Simulation summary

When electron carriers in ordered SnSe0.5S1.5 [Pm] is calculated with r2SCAN with spin–orbit coupling, the thermopower at 600 K for a doping level of 1e+18 cm⁻³ is -643 μV K⁻¹, the thermopower at 600 K for a doping level of 1e+19 cm⁻³ is -446 μV K⁻¹, the thermopower at 600 K for a doping level of 1e+20 cm⁻³ is -253 μV K⁻¹ and the thermopower at 600 K for a doping level of 1e+21 cm⁻³ is -91 μV K⁻¹. We ran r2SCAN with spin–orbit coupling on holes in SrCaSi [Pnma] (remark: The undoped crystal's own electrons and holes change the coefficient by 10 μV/K or more up to 10¹⁸ per cm³ at 600 K and up to 10¹⁹ at 900 K, and the second set's often at heavier doping and lower temperature too. Those values, of which some even have their sign reversed, hang on the gap, and on giving electrons and holes the same relaxation time. r2SCAN usually makes a gap too narrow. HSE06 gives these bands a gap of 0.86 eV) and found that its thermopower at 600 K for a doping level of 1e+18 cm⁻³ is 633 μV K⁻¹, its thermopower at 600 K for a doping level of 1e+19 cm⁻³ is 473 μV K⁻¹, its thermopower at 600 K for a doping level of 1e+20 cm⁻³ is 278 μV K⁻¹ and its thermopower at 600 K for a doping level of 1e+21 cm⁻³ is 108 μV K⁻¹. When holes in Ga2YBO6 [C2/c] is calculated with r2SCAN with spin–orbit coupling, the thermopower at 600 K for a doping level of 1e+18 cm⁻³ is 778 μV K⁻¹, the thermopower at 600 K for a doping level of 1e+19 cm⁻³ is 580 μV K⁻¹, the thermopower at 600 K for a doping level of 1e+20 cm⁻³ is 383 μV K⁻¹ and the thermopower at 600 K for a doping level of 1e+21 cm⁻³ is 200 μV K⁻¹. When electron carriers in lanthanum zinc titanium oxide (La2ZnTiO6) [P21/c] is calculated with r2SCAN with spin–orbit coupling, the thermopower at 600 K for a doping level of 1e+18 cm⁻³ is -798 μV K⁻¹, the thermopower at 600 K for a doping level of 1e+19 cm⁻³ is -599 μV K⁻¹, the thermopower at 600 K for a doping level of 1e+20 cm⁻³ is -401 μV K⁻¹ and the thermopower at 600 K for a doping level of 1e+21 cm⁻³ is -208 μV K⁻¹. When holes in bismuth magnesium platinum oxide (Bi2MgPtO6) [P21/c] is calculated with r2SCAN with spin–orbit coupling, the thermopower at 600 K for a doping level of 1e+18 cm⁻³ is 765 μV K⁻¹, the thermopower at 600 K for a doping level of 1e+19 cm⁻³ is 566 μV K⁻¹, the thermopower at 600 K for a doping level of 1e+20 cm⁻³ is 369 μV K⁻¹ and the thermopower at 600 K for a doping level of 1e+21 cm⁻³ is 181 μV K⁻¹. We ran r2SCAN with spin–orbit coupling on holes in sodium zinc phosphide (NaZnP) [P4/nmm] (remark: The undoped crystal's own electrons and holes change the coefficient by 10 μV/K or more up to 10¹⁸ per cm³ at 900 K, and the second set's often at heavier doping and lower temperature too. Those values hang on the gap, and on giving electrons and holes the same relaxation time. r2SCAN usually makes a gap too narrow. HSE06 gives these bands a gap of 1.75 eV) and found that its thermopower at 600 K for a doping level of 1e+18 cm⁻³ is 679 μV K⁻¹, its thermopower at 600 K for a doping level of 1e+19 cm⁻³ is 481 μV K⁻¹, its thermopower at 600 K for a doping level of 1e+20 cm⁻³ is 287 μV K⁻¹ and its thermopower at 600 K for a doping level of 1e+21 cm⁻³ is 112 μV K⁻¹. We ran HSE06 with spin–orbit coupling on holes in CuSrTeF [P4/nmm] and found that its thermopower at 600 K for a doping level of 1e+18 cm⁻³ is 570 μV K⁻¹, its thermopower at 600 K for a doping level of 1e+19 cm⁻³ is 373 μV K⁻¹, its thermopower at 600 K for a doping level of 1e+20 cm⁻³ is 187 μV K⁻¹ and its thermopower at 600 K for a doping level of 1e+21 cm⁻³ is 78 μV K⁻¹. When holes in MoAl5 [P6322] is calculated with r2SCAN with spin–orbit coupling (remark: The undoped crystal's own electrons and holes change the coefficient by 10 μV/K or more up to 10²¹ per cm³ at 300 K, up to 10²¹ at 600 K and up to 10²¹ at 900 K, and the second set's often at heavier doping and lower temperature too. Those values, of which some even have their sign reversed, hang on the overlap, and on giving electrons and holes the same relaxation time. HSE06 gives these bands no gap), the thermopower at 600 K for a doping level of 1e+18 cm⁻³ is -1 μV K⁻¹, the thermopower at 600 K for a doping level of 1e+19 cm⁻³ is -1 μV K⁻¹, the thermopower at 600 K for a doping level of 1e+20 cm⁻³ is -1 μV K⁻¹ and the thermopower at 600 K for a doping level of 1e+21 cm⁻³ is -2 μV K⁻¹. We ran HSE on holes in erbium chloride (ErCl3) [C2/m] and found that its thermopower at 600 K for a doping level of 1e+18 cm⁻³ is 708 μV K⁻¹, its thermopower at 600 K for a doping level of 1e+19 cm⁻³ is 510 μV K⁻¹, its thermopower at 600 K for a doping level of 1e+20 cm⁻³ is 314 μV K⁻¹ and its thermopower at 600 K for a doping level of 1e+21 cm⁻³ is 137 μV K⁻¹. When holes in half-Heusler NiScSb is calculated with r2SCAN with spin–orbit coupling (remark: The undoped crystal's own electrons and holes change the coefficient by 10 μV/K or more up to 10¹⁹ per cm³ at 600 K and up to 10²⁰ at 900 K, and the second set's often at heavier doping and lower temperature too. Those values hang on the gap, and on giving electrons and holes the same relaxation time. HSE06 gives these bands a gap of 0.35 eV), the thermopower at 600 K for a doping level of 1e+18 cm⁻³ is 80 μV K⁻¹, the thermopower at 600 K for a doping level of 1e+19 cm⁻³ is 256 μV K⁻¹, the thermopower at 600 K for a doping level of 1e+20 cm⁻³ is 217 μV K⁻¹ and the thermopower at 600 K for a doping level of 1e+21 cm⁻³ is 74 μV K⁻¹. When electron carriers in barium bismuth indium oxide (Ba4BiInO8) [Cmmm] is calculated with HSE06 with spin–orbit coupling, the thermopower at 600 K for a doping level of 1e+18 cm⁻³ is -501 μV K⁻¹, the thermopower at 600 K for a doping level of 1e+19 cm⁻³ is -306 μV K⁻¹, the thermopower at 600 K for a doping level of 1e+20 cm⁻³ is -132 μV K⁻¹ and the thermopower at 600 K for a doping level of 1e+21 cm⁻³ is -47 μV K⁻¹. We ran r2SCAN with spin–orbit coupling on electrons in half-Heusler TiIrAs [F-43m] (remark: The undoped crystal's own electrons and holes change the coefficient by 10 μV/K or more up to 10¹⁸ per cm³ at 900 K, and the second set's often at heavier doping and lower temperature too. Those values hang on the gap, and on giving electrons and holes the same relaxation time. r2SCAN usually makes a gap too narrow. HSE06 gives these bands a gap of 1.42 eV) and found that its thermopower at 600 K for a doping level of 1e+18 cm⁻³ is -688 μV K⁻¹, its thermopower at 600 K for a doping level of 1e+19 cm⁻³ is -492 μV K⁻¹, its thermopower at 600 K for a doping level of 1e+20 cm⁻³ is -311 μV K⁻¹ and its thermopower at 600 K for a doping level of 1e+21 cm⁻³ is -171 μV K⁻¹. We ran r2SCAN with spin–orbit coupling on holes in TiAg2TeO6 [R3] (remark: The undoped crystal's own electrons and holes change the coefficient by 10 μV/K or more up to 10¹⁸ per cm³ at 900 K, and the second set's often at heavier doping and lower temperature too. Those values hang on the gap, and on giving electrons and holes the same relaxation time. r2SCAN usually makes a gap too narrow. HSE06 gives these bands a gap of 2.41 eV) and found that its thermopower at 600 K for a doping level of 1e+18 cm⁻³ is 828 μV K⁻¹, its thermopower at 600 K for a doping level of 1e+19 cm⁻³ is 629 μV K⁻¹, its thermopower at 600 K for a doping level of 1e+20 cm⁻³ is 431 μV K⁻¹ and its thermopower at 600 K for a doping level of 1e+21 cm⁻³ is 232 μV K⁻¹. When electron carriers in sodium aluminum silicide (NaAlSi) [P4/nmm] is calculated with r2SCAN with spin–orbit coupling (remark: The undoped crystal's own electrons and holes change the coefficient by 10 μV/K or more up to 10²⁰ per cm³ at 300 K, up to 10²⁰ at 600 K and up to 10²⁰ at 900 K, and the second set's often at heavier doping and lower temperature too. Those values, of which some even have their sign reversed, hang on the overlap, and on giving electrons and holes the same relaxation time. r2SCAN can close a real gap. HSE06 gives these bands no gap), the thermopower at 600 K for a doping level of 1e+18 cm⁻³ is 55 μV K⁻¹, the thermopower at 600 K for a doping level of 1e+19 cm⁻³ is 54 μV K⁻¹, the thermopower at 600 K for a doping level of 1e+20 cm⁻³ is 48 μV K⁻¹ and the thermopower at 600 K for a doping level of 1e+21 cm⁻³ is -44 μV K⁻¹. When holes in Rb6OBr4 [R-3c] is calculated with r2SCAN with spin–orbit coupling (remark: The holes are so heavy that they may hop rather than move in bands, which the calculation assumes), the thermopower at 600 K for a doping level of 1e+18 cm⁻³ is 815 μV K⁻¹, the thermopower at 600 K for a doping level of 1e+19 cm⁻³ is 617 μV K⁻¹, the thermopower at 600 K for a doping level of 1e+20 cm⁻³ is 418 μV K⁻¹ and the thermopower at 600 K for a doping level of 1e+21 cm⁻³ is 215 μV K⁻¹. When holes in lanthanum magnesium palladium oxide (La2MgPdO6) [P21/c] is calculated with HSE06 with spin–orbit coupling, the thermopower at 600 K for a doping level of 1e+18 cm⁻³ is 784 μV K⁻¹, the thermopower at 600 K for a doping level of 1e+19 cm⁻³ is 586 μV K⁻¹, the thermopower at 600 K for a doping level of 1e+20 cm⁻³ is 388 μV K⁻¹ and the thermopower at 600 K for a doping level of 1e+21 cm⁻³ is 194 μV K⁻¹. When electron carriers in RbCO2N5 [Cc] is calculated with r2SCAN with spin–orbit coupling (remark: The electrons are so heavy that they may hop rather than move in bands, which the calculation assumes), the thermopower at 600 K for a doping level of 1e+18 cm⁻³ is -819 μV K⁻¹, the thermopower at 600 K for a doping level of 1e+19 cm⁻³ is -620 μV K⁻¹, the thermopower at 600 K for a doping level of 1e+20 cm⁻³ is -421 μV K⁻¹ and the thermopower at 600 K for a doping level of 1e+21 cm⁻³ is -219 μV K⁻¹. When holes in potassium copper niobium sulfide (KCu2NbS4) [Ama2] is calculated with HSE06 with spin–orbit coupling, the thermopower at 600 K for a doping level of 1e+18 cm⁻³ is 724 μV K⁻¹, the thermopower at 600 K for a doping level of 1e+19 cm⁻³ is 525 μV K⁻¹, the thermopower at 600 K for a doping level of 1e+20 cm⁻³ is 330 μV K⁻¹ and the thermopower at 600 K for a doping level of 1e+21 cm⁻³ is 150 μV K⁻¹. We ran r2SCAN with spin–orbit coupling on holes in calcium bismuth scandium oxide (Ca2BiScO6) [P21/c] and found that its thermopower at 600 K for a doping level of 1e+18 cm⁻³ is 839 μV K⁻¹, its thermopower at 600 K for a doping level of 1e+19 cm⁻³ is 641 μV K⁻¹, its thermopower at 600 K for a doping level of 1e+20 cm⁻³ is 443 μV K⁻¹ and its thermopower at 600 K for a doping level of 1e+21 cm⁻³ is 249 μV K⁻¹. When electron carriers in filled skutterudite Fe4ThP12 is calculated with r2SCAN with spin–orbit coupling (remark: The undoped crystal's own electrons and holes change the coefficient by 10 μV/K or more up to 10¹⁸ per cm³ at 600 K and up to 10¹⁹ at 900 K, and the second set's often at heavier doping and lower temperature too. Those values, of which some even have their sign reversed, hang on the gap, and on giving electrons and holes the same relaxation time. r2SCAN usually makes a gap too narrow. HSE06 gives these bands a gap of 1.05 eV), the thermopower at 600 K for a doping level of 1e+18 cm⁻³ is -750 μV K⁻¹, the thermopower at 600 K for a doping level of 1e+19 cm⁻³ is -574 μV K⁻¹, the thermopower at 600 K for a doping level of 1e+20 cm⁻³ is -376 μV K⁻¹ and the thermopower at 600 K for a doping level of 1e+21 cm⁻³ is -183 μV K⁻¹. When holes in magnesium platinum gold oxide (MgPtAu2O4) [P2/m] is calculated with r2SCAN with spin–orbit coupling (remark: The undoped crystal's own electrons and holes change the coefficient by 10 μV/K or more up to 10¹⁹ per cm³ at 300 K, up to 10¹⁹ at 600 K and up to 10²⁰ at 900 K, and the second set's often at heavier doping and lower temperature too. Those values hang on the gap, and on giving electrons and holes the same relaxation time. r2SCAN usually makes a gap too narrow. HSE06 gives these bands a gap of 0.75 eV), the thermopower at 600 K for a doping level of 1e+18 cm⁻³ is 38 μV K⁻¹, the thermopower at 600 K for a doping level of 1e+19 cm⁻³ is 80 μV K⁻¹, the thermopower at 600 K for a doping level of 1e+20 cm⁻³ is 132 μV K⁻¹ and the thermopower at 600 K for a doping level of 1e+21 cm⁻³ is 62 μV K⁻¹. When holes in aluminum oxide (Al2O3) [C2/m] is calculated with HSE06 with spin–orbit coupling, the thermopower at 600 K for a doping level of 1e+18 cm⁻³ is 725 μV K⁻¹, the thermopower at 600 K for a doping level of 1e+19 cm⁻³ is 526 μV K⁻¹, the thermopower at 600 K for a doping level of 1e+20 cm⁻³ is 329 μV K⁻¹ and the thermopower at 600 K for a doping level of 1e+21 cm⁻³ is 140 μV K⁻¹. We ran r2SCAN with spin–orbit coupling on electron carriers in sulvanite-type NbCu3Te4 (remark: The undoped crystal's own electrons and holes change the coefficient by 10 μV/K or more up to 10¹⁸ per cm³ at 900 K, and the second set's often at heavier doping and lower temperature too. Those values hang on the gap, and on giving electrons and holes the same relaxation time. r2SCAN usually makes a gap too narrow. HSE06 gives these bands a gap of 1.41 eV) and found that its thermopower at 600 K for a doping level of 1e+18 cm⁻³ is -692 μV K⁻¹, its thermopower at 600 K for a doping level of 1e+19 cm⁻³ is -494 μV K⁻¹, its thermopower at 600 K for a doping level of 1e+20 cm⁻³ is -298 μV K⁻¹ and its thermopower at 600 K for a doping level of 1e+21 cm⁻³ is -121 μV K⁻¹. When electron carriers in barium phosphide (Ba3P14) [P21/c] is calculated with r2SCAN with spin–orbit coupling, the thermopower at 600 K for a doping level of 1e+18 cm⁻³ is -684 μV K⁻¹, the thermopower at 600 K for a doping level of 1e+19 cm⁻³ is -487 μV K⁻¹, the thermopower at 600 K for a doping level of 1e+20 cm⁻³ is -293 μV K⁻¹ and the thermopower at 600 K for a doping level of 1e+21 cm⁻³ is -116 μV K⁻¹.